Computed values

compound; space group; system; theory; remark; result
cobalt aluminide (CoAl); Pm-3m, No. 221; chemical (antisite) disorder, long-range order parameter 0.91, where 1 is ordered and 0 random, begun with parallel moments; DFT-PBEsol; "from only two cells; a cell was relaxed with other moments than it ended with"; "mean size of an atom's magnetic moment 0.09 μB; largest size of an atom's magnetic moment 1.62 μB"
ordered ZnSe0.25S0.75; P-43m, No. 215; La substituting for Zn (La_Zn), an ordered alloy; HSE06 + a hydrogenic model with r2SCAN's band mass; "less sure for a partly filled d or f shell; the host's gap may be too narrow; this method missed its lab check"; "transition level above valence band (+1/0) 3.00 eV; transition level below conduction band (+1/0) 0.03 eV"
MoO2(acac)2 adsorbed on Mo(321) precovered with 5.4 CO per nm²; -; 1.67 nm² cell, acac: acetylacetonate; rev-vdW-DF2; -; "net Bader charge on the adsorbate -2.93 e; work function change on adsorption -0.78 eV; highest harmonic wavenumber of the adsorbate 3110 cm-1"
indium gallium zinc oxide (ZnInGaO4); R3m, No. 160; Ag substituting for Ga (Ag_Ga), ordered model, neutral, averaged over directions; r2SCAN + T-matrix and Boltzmann transport; "this method missed its lab check; the real, disordered material conducts heat much less well"; "lattice thermal conductivity at 300 K (1e17 defects/cm³) 24.0 W/(m K); lattice thermal conductivity at 300 K (1e18 defects/cm³) 23.9 W/(m K); lattice thermal conductivity at 300 K (1e19 defects/cm³) 23.0 W/(m K); lattice thermal conductivity at 300 K (1e20 defects/cm³) 19.0 W/(m K); lattice thermal conductivity at 300 K (1e21 defects/cm³) 11.6 W/(m K)"
triniobium aluminide (Nb3Al); Pm-3n, No. 223; suspended (100)-oriented film, 0.72 nm in thickness,, 5 atomic layers, both faces Al/Nb-terminated; PBEsol on rescaled r2SCAN geometries; functionals differ widely on its moments; density of states at the Fermi level 1.06 states/(eV atom)
single Ge adatom on Ge(100)-(2×1), with one H on each dimer atom; -; -; transition-state theory on PBEsol; "the same calculation in r2SCAN+rVV10 missed its lab check on barriers; the prefactor is assumed, and may be tenfold off"; "rate per path of hopping in the easiest direction (25 °C) 0.013 s⁻¹; rate per path of hopping in the easiest direction (100 °C) 15 s⁻¹; rate per path of hopping in the easiest direction (250 °C) 47000 s⁻¹; rate per path of hopping in the easiest direction (400 °C) 4.4e+06 s⁻¹"
rutile TiO2 with 1 Zn substituting for Ti and 1 Zn interstitial per 16 formula units; -; lowest arrangement found, stress-free, space group Cm, the ideal rutile cell's axes a ≤ b, single domain at 0 K and fixed strain; DFT-PBEsol; "the same calculation in r2SCAN+rVV10 missed its lab check; the rutile cell can't hold a distortion that may lower it; undoped rutile TiO2 comes out much too soft"; "permittivity between fields of ±1 MV/cm (along c) 171; polarization induced by 1 MV/cm (along c) 15.04 μC/cm²; energy density stored at 1 MV/cm (along c) 7.20 J/cm³"
GaN with dual cation substitution by Mg (16.7%) and Ge (16.7%) in the layered-hexagonal (h-BN-type) phase, layers held planar; -; stress-free, one quasi-random Ga32Mg8Ge8N48 cell; DFT-PBEsol; the same calculation in HSE06 missed its lab check; calculated band gap (counting any defect levels) 0.96 eV